{"compound": "CdZn5S4Se2", "space_group": "P3m1", "method": "PET-MAD-S 1.6 (machine-learned potential)", "remark": "without LO-TO splitting", "highest phonon wavenumber at q = 0 (without LO–TO splitting) [cm^-1]": 344}